DFT results

* willemite-II silicon nitride (I$\bar{4}$3d, no. 220), C$_{\mathrm{N}}$, 1/16 substitution: GGA-PBEsol net magnetic moment of the simulation cell (spin only) 0.999 μB, largest on-site spin moment 0.337 μB
* SrGaN (P4/nmm), (100) surface, 9.4 Å film: WC density of states N(E) averaged over approximately E$_{F}$ ± 0.2 eV 0.252 states/eV per atom
* InGa3Al3N7 (R3m), neutral Al vacancy (site 1 of 3), 42-atom cell: r2SCAN50 (remark: doubtful) computed maximum gap around the Fermi energy 3.000 eV
* RuZn$_{3}$Cd$_{3}$ (C2/m, no. 12): GGA-PBEsol longitudinal wave velocity of the polycrystalline aggregate 4.320 km/s, speed of sound (shear waves, polycrystal) 2.255 km/s, Debye temperature from elastic constants 289.6 K
* BaSr (P$\bar{3}$m1, no. 164): OFR2 (remark: doubtful: it includes the strain energy of another functional's geometry) ΔE$_{f}$ 0.03 eV atom⁻¹
* SrPt$_{3}$P (Pm, no. 6), neutral V$_{\mathrm{P}}$, 30-atom supercell: HSE density of states N(E) averaged over approximately E$_{F}$ ± 0.4 eV 0.301 states/eV per atom
* NaAuGe (Imm2, no. 44), neutral V$_{\mathrm{Au}}$, 24-atom supercell: r²SCAN average outward displacement of the defect's nearest neighbors 0.095 Å, largest atomic shift in the host crystal 0.128 Å
* VPd$_{6}$Cu$_{5}$ (Cmmm, no. 65): r²SCAN lattice parameter a 3.949 Å, lattice parameter b 11.81 Å, c lattice constant 6.861 Å, ρ$_{calc}$ 10.45 g/cm^3, average nearest-neighbour interatomic distance 2.597 Å, smallest interatomic separation 2.585 Å
* SrRh2O6 (P-31m), Ni substituting for Rh, 1 in 6: HSE (remark: doubtful) net magnetic moment of the simulation cell (spin only) 3 μB, largest on-site spin moment 1.103 μB
* Sc$_{2}$SbSe (P$\bar{6}$m2, no. 187), Bi$_{\mathrm{Sb}}$, 1/12 substitution: r²SCAN lattice parameter a 4.015 Å, c lattice constant 6.727 Å, average distance from the dopant site to its 6 nearest neighbors 2.929 Å, volumetric strain based on volume per atom 0.283 %
* CoPd, (0001) film, around 8 Å thick, {111} surface in the parent cubic setting, substitutional Ru on the outermost Pd sites: rMS-RPBEl computed bandgap energy 0.00 eV
* IrNi (R$\bar{3}$m, no. 166), Pt$_{\mathrm{Ni}}$, 1/16 substitution: HSE density of states N(E) averaged over approximately E$_{F}$ ± 0.4 eV 0.801 states/eV per atom
* Nb2Fe3Co (R-3m), Pt substituting for Co, 1 in 4: MS-B86bl (remark: doubtful: it includes the strain energy of another functional's geometry) energy of substitution -0.72 eV
* CsTiSe$_{2}$ (C2/c, no. 15): GGA-PBEsol speed of sound (shear waves, polycrystal) 1.317 km/s, Debye temperature from elastic constants 135.1 K
* TaVW$_{4}$Mo$_{2}$ (P$\bar{4}$m2, no. 115): r2SCAN+D3(BJ)-ATM density of states N(E) averaged over approximately E$_{F}$ ± 0.4 eV 0.430 states/eV per atom
* kesterite-type CZTSe, I$_{\mathrm{Se}}$, 1/20 substitution: r²SCAN (remark: doubtful) net magnetic moment of the simulation cell (spin only) 0.250 μB, largest on-site spin moment 0.041 μB
* gray tin (tin), Nb$_{\mathrm{Sn}}$, x_Nb = 3.12%: HSE density of states N(E) averaged over approximately E$_{F}$ ± 0.4 eV 0.208 states/eV per atom
* MnFeSi$_{2}$ (Fm$\bar{3}$m, no. 225), Sb$_{\mathrm{Si}}$, 1/16 substitution: GGA-PBEsol lattice parameter a 5.547 Å, average distance from the dopant site to its 8 nearest neighbors 2.465 Å, volumetric strain based on volume per atom 2.836 %
* MnPt$_{3}$Ni$_{8}$ (P2/m, no. 10), neutral V$_{\mathrm{Pt}}$ (next to 12 Ni), 24-atom supercell: r²SCAN density of states N(E) averaged over approximately E$_{F}$ ± 0.4 eV 0.935 states/eV per atom, spin polarisation in the vicinity of the Fermi level -61.07 %, net magnetic moment of the simulation cell (spin only) 21.54 μB, largest on-site spin moment 3.824 μB
* LiSn2Cl5 (P1): GGA-PBEsol CBM effective mass 0.65 m₀
* Hf4AlP (P4/mcc): r²SCAN density of states N(E) averaged over approximately E$_{F}$ ± 0.4 eV 0.543 states/eV per atom
* Cu$_{8}$SiGe (P4/m, no. 83): WC mean atomic volume 11.8 A^3/atom
* NaRhSe2 (R-3m), Co substituting for Rh, 1 in 7: ωB97X computed maximum gap around the Fermi energy 5.557 eV, computed E$_{LUMO}$ − E$_{HOMO}$ 5.557 eV
* Ta$_{4}$AuSiC$_{2}$ (P$\bar{6}$m2, no. 187), neutral V$_{\mathrm{Au}}$, 32-atom supercell, referenced to the pure elements: r²SCAN ΔE$_{f}$ 2.37 eV
* Fe$_{5}$Al$_{4}$Si (P4/mmm, no. 123), (110) surface, 4.0 Å thick film: HSE (remark: doubtful) workfunction 4.40 eV
* NbW$_{3}$Mo$_{2}$ (Imma, no. 74): SevenNet-l3i5 (machine-learned potential) mean atomic volume 16.4 A^3/atom
* Be$_{2}$Zn$_{3}$S$_{3}$Se$_{2}$ (R3m, no. 160), neutral V$_{\mathrm{S}}$ (next to 3 Be and 1 Zn), 40-atom supercell, referenced to the pure elements: PET-OMat-S (machine-learned potential) ΔE$_{f}$ 4.21 eV
* Pt$_{4}$NiAg (P4/mmm, no. 123): EAM (force field) mean atomic volume 14.4 A^3/atom
* MnPtAl (P63/mmc), (11-20) surface, 4.3 Å film: GGA-PBEsol density of states N(E) averaged over approximately E$_{F}$ ± 0.2 eV 0.917 states/eV per atom, spin polarisation in the vicinity of the Fermi level -45.44 %, largest on-site spin moment 3.563 μB
* SrNiSi$_{3}$ (I4mm, no. 107), (100) surface, 8.3 Å thick film: HSE (remark: doubtful) density of states N(E) averaged over approximately E$_{F}$ ± 0.2 eV 0.309 states/eV per atom
* Ta$_{2}$CN (P$\bar{6}$m2, no. 187), neutral V$_{\mathrm{N}}$, 36-atom supercell, referenced to the pure elements: GGA-PBEsol ΔE$_{f}$ 3.71 eV
* Ba$_{2}$SrSb$_{2}$ (P$\bar{3}$m1, no. 164), Sn$_{\mathrm{Sb}}$, 1/12 substitution: LDA (remark: doubtful: it includes the strain energy of another functional's geometry) energy of substitution 1.57 eV